* KBaGaO3 [C2/m]: PBEsol+D3(BJ) (remark: doubtful) mh* (harmonic average over directions) 1.657 m_e
* K2Mg2AsBi [P4mm]: HSE theoretical band-gap energy 1.19 eV